First-principles data

Crystal & Space group & System & Method & ΔM_tot of the cell on adding one C atom [μ_B] \\
\hline
rhombohedral Sc2MgO & No. 166 & carbon in an interstitial position & r²SCAN & 0.00 \\
rhombohedral YHfN2 & No. 166 & carbon in an interstitial position & r²SCAN & 0.00 \\
tetragonal ordered Ge0.5Si0.5S2 & No. 82 & carbon in an interstitial position & r²SCAN & 0.00 \\
cubic MoPd12 & No. 204 & carbon in an interstitial position & r²SCAN & 0.00 \\